Calculations on tetragonal Pd<sub>14</sub>FeV (P4/mmm) with r2SCAN yield a theoretical band gap of 0.00 eV.

With r2SCAN, we obtain for AgMnSnSe4 (Imma) a shear modulus of 12.1 GPa, a Young's modulus of 34.0 GPa and a universal anisotropy index of 7.7.

Calculations on tetragonal AlCaBa (I4mm) with r2SCAN yield a field gradient Vzz (Al) of -1.49 ×10²¹ V/m², a field gradient's asymmetry (Al) of 0.00, a quadrupole coupling size (Al) of 5.28 MHz and a highest NQR line (Al) of 1.58 MHz.

Calculations on tetragonal IrCoCaAs<sub>2</sub> (I-4m2) with r2SCAN yield a quadrupole coupling size (Co) of 7.30 MHz, a highest NQR line (Co) of 1.56 MHz, a field gradient Vzz (Ir) of 3.47 ×10²¹ V/m², a field gradient's asymmetry (Ir) of 0.32, a quadrupole coupling size (Ir) of 68.6 MHz and a highest NQR line (Ir) of 34.8 MHz.

With r2SCAN+rVV10, we obtain for I41md TaP(001) on P21/c Ba3As14(010) (remark: this method failed a lab check: work of separation) a work of separation of 1.30 J/m².

With r2SCAN + spin-orbit coupling, we obtain for NiIr (P4/nmm) a magnetic anisotropy constant of 2.75 MJ/m³ and a magnetic anisotropy energy of 0.43 meV per magnetic atom.

Calculations on monoclinic CuLi<sub>2</sub>P<sub>2</sub>O<sub>7</sub> (C2/c) (300 K) with r2SCAN yield a frequency below which heat is carried (90%) of 207 cm-1.

Calculations on holes in Hg5Se4S (R3m) with r2SCAN + spin-orbit coupling (remark: The undoped crystal's own electrons and holes change the coefficient by 10 μV/K or more up to 10¹⁹ per cm³ at 300 K, up to 10²⁰ at 600 K and up to 10²⁰ at 900 K, and the second set's often at heavier doping and lower temperature too. Those values, of which some even have their sign reversed, hang on the overlap, and on giving electrons and holes the same relaxation time. r2SCAN can close a real gap) yield a Seebeck coefficient at 600 K (doping 1e+19 per cm³) of -29 μV/K.